## bare Cu(100), ordered monolayer of the carboxylic acid C7H5F9O2 (R-COOH → RCOO* + ½ H2, R = 1H,1H,2H,2H-perfluorohexyl), 3.16 molecules per nm², 1 per cell
BEEF-vdW on rev-vdW-DF2 geometries results
remark: this kind of calculation missed its lab check; such changes were mostly too negative
change in work function on coating: 0.82 eV

## surface reaction N2H4* → NH2NH* + H* over Mo(321) in the presence of 1.8 adsorbed acac groups per nm², 1.67 nm² cell, acac: acetylacetonate
optB88-vdW//rev-vdW-DF2 results
remark: not checked against measurements; the layer has a lower arrangement that the search missed
reaction energy (each species adsorbed separately): -1.11 eV